{"formula": "rhombohedral GeTe(11-20) deposited on monoclinic Li3TaO4(001)", "xc": "r2SCAN+rVV10", "separation work [J m-2]": 0.508, "shortest nearest-neighbour distance across the interface [Å]": 1.90, "interfacial dipole energy [eV]": 1.09}
{"formula": "cubic CoSi2(111) deposited on cubic ZrO2(111), lattice match 2", "xc": "r2SCAN+rVV10", "remark": "this method failed a lab check: work of separation", "separation work [J m-2]": 1.19}
{"formula": "fcc Al(111) deposited on hexagonal Zr3Al3C5(0001)", "xc": "r2SCAN+rVV10", "separation work [J m-2]": 2.04, "shortest nearest-neighbour distance across the interface [Å]": 2.65, "work function difference (Al minus Zr3Al3C5) [eV]": 1.28}
{"formula": "fcc Al(111) deposited on anti-Ruddlesden–Popper Ca4Bi2O(001)", "xc": "r2SCAN+rVV10", "remark": "this method failed a lab check: work of separation", "separation work [J m-2]": 0.806}